Computed values

r2SCAN+SOC predicts that the neutral V_Mg defect (next to 5 Se and 1 Te) in Mg₂Pb₂Se₃Te in P1, no. 1 (32 atoms per supercell, pure elements as reference) (remark: doubtful: it includes the strain energy of another functional's geometry) has a formation energy of 3.16 eV.
HISS gives neutral antisite rubidium on the potassium sublattice in Rb₂KAu₃Bi₂ intermetallic in R-3m (32 atoms/cell) a calculated widest gap in the density of states around E_F of 1.480 eV and a calculated E_gap (HOMO-LUMO) of 1.480 eV.
HSE06 hybrid DFT predicts that CdIn₃Mg₂Sc₆ in C2/m, no. 12 has a Debye temperature from elastic constants of 357.0 K.
HISS+SOC predicts that the (101̄0) surface of K₄Sb₂Zn in R3̄m, no. 166 (5.1 Å thick) has an electron affinity (EA) of 1.43 eV.